Calculated properties

Task: estimate the HSE06 result for an O vacancy near the interface of Al2O3 on cation-terminated In0.5Ga0.5As(001) (0.1 Å into the In0.5Ga0.5As from interface 1, the upper cation-terminated (001) face of In0.5Ga0.5As against Al2O3) (remark: one site in one model; shallow levels aren't counted).
Answer: charge state stable throughout the band gap of In₀.₅Ga₀.₅As 0.00 e